{"compound": "β-Si3N4(0001) surface with 6.0 OH groups and 6.0 NH groups per nm²", "system": "etch step (*N)2(*NH)Si(OH) + H2O(g) + H2O(g) → (*N)(*NH)Si(OH)2 + *NH + H2O(g) (H2O breaking the Si-N back bond (to *N), with a second H2O as the proton's relay), 1.50 nm² cell", "method": "HSE06-D3(BJ)//r2SCAN+rVV10 with a ωB97M-V cluster correction", "remark": "r2SCAN+rVV10 missed its lab check on barriers; the surface is metastable, as it has a lower form", "barrier height ΔE‡ above the adsorbed pre-reaction complex [eV]": 2.31, "ΔE‡ measured from the separated reactants [eV]": 1.18, "reverse barrier from an intermediate [eV]": 1.20}